DFT (PBEsol) run on LaPt₂Ni (P4/mmm) finished: atomic volume = 17.1 Å3/atom
r2SCAN meta-GGA run on BaLa₅S₈ (I4̄) finished: density of states N(E) averaged over approximately E_F ± 0.4 eV = 0.620 states/eV per atom, G_VRH = 32.74 GPa, Hill-averaged Young's modulus = 85.04 GPa, single-crystal elastic constant C11 = 120.7 GPa, single-crystal elastic constant C12 = 45.57 GPa, single-crystal elastic constant C13 = 43.87 GPa
DFT (PBEsol) run on Sc3Ir2Hg3 (P-62m), on the lattice of Sc3Ir2Ag3 finished: single-crystal elastic constant C33 = 164.8 GPa, single-crystal elastic constant C44 = 58.19 GPa, ν_H = 0.348, polycrystalline longitudinal sound velocity = 4.088 km s⁻¹, transverse wave speed c_T in a polycrystalline solid = 1.972 km s⁻¹, Debye temperature from elastic constants = 252.5 K
vdW-DF-cx run on RbLiTeBr4Cl2 (C2) finished: m_e* = 1.28 m0
DFT (PBEsol) run on CuAl2-type iron digermanide finished: magnetic moment = 0.35 μ_B/atom
DFT-LDA run on GaBiTe₂ (R3̄m) finished: lowest Γ-point phonon frequency excluding acoustic modes (imaginary reported as negative) = 53.51 cm-1
HSE06 hybrid DFT run on LaCsSeTe (R3m) finished: single-crystal elastic constant C33 = 49.60 GPa, single-crystal elastic constant C44 = 16.59 GPa, ν_H = 0.261, polycrystalline longitudinal sound velocity = 3.187 km s⁻¹, transverse wave speed c_T in a polycrystalline solid = 1.813 km s⁻¹, Debye temperature from elastic constants = 175.7 K
r2SCAN meta-GGA run on ZrNbSiGe (Pmmm), +1% biaxial strain in the (100) plane finished: atomic volume = 17.7 Å3/atom